- TiAl in P3m1, trigonal: TPSS (remark: doubtful: it includes the strain energy of another functional's geometry) E_f -0.1 eV atom⁻¹; vs measured: TiAl (L10 (γ), P4/mmm): formation enthalpy -75.3 kJ/mol (298 K)
- PbGe₃O₈ in Immm, orthorhombic: SevenNet-0 (machine-learned potential) E_f -1.4 eV atom⁻¹
- Al2B2N3As in Cm: DFT-r2SCAN (remark: doubtful: it includes the strain energy of another functional's geometry) E_f -0.6 eV atom⁻¹
- ZrSiN2O in Cc: DFT-PBEsol (remark: doubtful: it includes the strain energy of another functional's geometry) E_f -1.8 eV atom⁻¹
- Cu3MnRhO5 in P2/m: PBE+U E_f -1.1 eV atom⁻¹
- InAu₃O₂ in Pmma, orthorhombic: r2SCAN+D3(BJ) (remark: doubtful: it includes the strain energy of another functional's geometry) E_f -0.1 eV atom⁻¹
- TiHf₂NbO₈ in P2, monoclinic: DFT-PBEsol E_f -3.2 eV atom⁻¹
- HfSi in Cmmm, orthorhombic, initial space group Amm2: MS2 (remark: doubtful: it includes the strain energy of another functional's geometry) E_f -0.4 eV atom⁻¹; vs measured: HfSi (Pnma): formation enthalpy -34 kcal/mol (298 K, listed as formation energy)
- ordered Ta₀.₂Nb₀.₈P in R3̄m, rhombohedral: DFT-PBE E_f -0.6 eV atom⁻¹
- TiSiC₂ in P3m1, trigonal: DFT-PBE E_f -0.2 eV atom⁻¹
- Nb₃Ir in Pm3̄n, cubic: AM05 (remark: doubtful: it includes the strain energy of another functional's geometry) E_f -0.4 eV atom⁻¹
- CdMnTi₂O₆ in R3̄, rhombohedral, 100% unlike-species pairs, R3̄ ordering: DFT-r2SCAN (remark: doubtful: it includes the strain energy of another functional's geometry) E_f -2.7 eV atom⁻¹
- SrErMn10 in Pmmm: DFT-PBE E_f 0.2 eV atom⁻¹
- Hf₄WN₅ in I4/mmm, tetragonal: PET-MAD-S 1.6 (machine-learned potential) E_f -1.5 eV atom⁻¹
- TiNbB₂ in P4/mmm, tetragonal: DFT-PBEsol (remark: doubtful: it includes the strain energy of another functional's geometry) E_f -0.5 eV atom⁻¹
- CuSe in Fm3̄m, cubic: DFT (LDA) E_f -0.1 eV atom⁻¹; vs measured: CuSe (α, P63/mmc): formation enthalpy -39.5 kJ/mol (298.15 K, direct synthesis calorimetry)
- In6As5N in P31m: DFT-PBEsol E_f -0.1 eV atom⁻¹
- Nb₂B in P3̄m1, trigonal: DFT-r2SCAN (remark: doubtful: it includes the strain energy of another functional's geometry) E_f -0.4 eV atom⁻¹
- ordered Ta₀.₂₅Nb₀.₇₅N in P3m1, trigonal: DFT (LDA) E_f -1.4 eV atom⁻¹
- Ba₂ZrTiO₆ in Fm3̄m, cubic: SevenNet-0+D3(BJ) (machine-learned potential) E_f -3.3 eV atom⁻¹
- MgCdZn₄O₆ in Cm, monoclinic: MACE-MPA-0 (machine-learned potential) E_f -1.7 eV atom⁻¹
- Sn₅Ge₇ in C2, monoclinic: DFT (LDA) (remark: doubtful: it includes the strain energy of another functional's geometry) E_f 0.1 eV atom⁻¹
- CsPt2S3 in R-3m: PET-OMat-S+D3(BJ) (machine-learned potential) E_f -0.7 eV atom⁻¹
- Ta₂Ru₃Ni₃ in Pmmm, orthorhombic: PET-OMat-S (machine-learned potential) E_f -0.3 eV atom⁻¹
- Cu₂PdSn in F4̄3m, cubic: PET-OMat-S (machine-learned potential) E_f -0.2 eV atom⁻¹
- HfZrS₃Se, freestanding sheet: rev-vdW-DF2 (remark: doubtful: it includes the strain energy of another functional's geometry) E_f -1.5 eV atom⁻¹
- KCuInS₃ in Imm2, orthorhombic: PBE+D3(BJ) (remark: doubtful: it includes the strain energy of another functional's geometry) E_f -0.5 eV atom⁻¹
- Pb₂V₂O₇ in Fd3̄m, cubic: DFT-r2SCAN (remark: doubtful: it includes the strain energy of another functional's geometry) E_f -2.0 eV atom⁻¹; vs measured: Pb2V2O7 (P21/c): formation enthalpy -2133 kJ/mol (298 K)
- Ba₂SrTi₃O₉ in P3̄m1, trigonal: r2SCAN+rVV10 (remark: doubtful: it includes the strain energy of another functional's geometry) E_f -3.5 eV atom⁻¹
- BiSbSeTe₂ in C2/m, monoclinic, 56% unlike-species pairs, C2/m ordering: r2SCAN+rVV10 (remark: doubtful: it includes the strain energy of another functional's geometry) E_f -0.3 eV atom⁻¹
- Sn₂NbZrO₆ in P4/mmm, tetragonal: DFT-PBEsol E_f -2.2 eV atom⁻¹
- WMo3SeTe7 in P3m1: DFT-PBE (remark: doubtful: it includes the strain energy of another functional's geometry) E_f -0.2 eV atom⁻¹